DFT results

Q: What does DFT-PBEsol give for an ultrathin sheet of ZnTeO4?
A: The valence band maximum below the vacuum level is 8.12 eV.

Q: What does DFT-r2SCAN give for SrEu in Cmmm?
A: The DOS within ~0.4 eV of EF is 1.539 states/eV per atom and the largest on-site spin moment is 7.303 μB.